DFT results

Crystal, Space group, Case, Method, Remark, Result
SrTeSO6, R3, -, r2SCAN+D3(BJ)-ATM, -, average electron effective mass 1.10 m0
BaScAgS₂Se, Cmcm, at 1 GPa, r2SCAN, -, longest Se–neighbour distance in the first coordination sphere 2.775 angstrom; relative volume change -1.774 %
Sc3AuIn2, P4/mmm, -, HSE06, doubtful: it relaxed to a cell whose proportions differ from the given one's by over 8%, bulk modulus 81 GPa
Mo₈FeW, P-1, -, r2SCAN, not the ground state, lowest zone-center optical phonon frequency (negative if imaginary) 139.1 cm^-1
Ca₃Nb₂O₈, C2/m, -, r2SCAN+D3(BJ)-ATM, doubtful: it includes the strain energy of another functional's geometry, formation energy from the elements -3.19 eV atom⁻¹
BaSnF₆, Fm-3m, "+1.6% biaxial strain in the (001) plane, other dimensions held", PET-MAD-S 1.6 (machine-learned potential), without LO-TO splitting, maximum zone-center phonon frequency (no LO-TO splitting) 584 cm^-1
Sr₂Sc₂O₂S₃, C2/m, -, PBEsol, -, aggregate shear-wave velocity VS 2.999 km/s; ΘD (elastic) 370.6 K
TiAl3-type Pd3In, I4/mmm, -, r2SCAN+rVV10, -, volume per atom 15.9 Å^3/atom
Zr₂O, P-3m1, -, PBEsol, -, "near-Fermi-level density of states (DOS, window half-width ≈ 0.4 eV) 0.400 states/eV per atom; ω_max(Γ) of the simulation cell 407.5 cm^-1"
Sc₂AsTe, C2/m, -, PBEsol, -, "near-Fermi-level density of states (DOS, window half-width ≈ 0.4 eV) 0.447 states/eV per atom; ω_max(Γ) of the simulation cell 255.8 cm^-1"
Pt2Mo-type VNi₂, Immm, +1.6% biaxial strain in the (010) plane, OFR2, -, "near-Fermi-level density of states (DOS, window half-width ≈ 0.2 eV) 0.875 states/eV per atom; mean Fermi speed 3.281 10⁵ m/s"
TiNbZn₂, P4/mmm, +1% uniaxial strain along [100], HSE06, -, calculated band gap 0.00 eV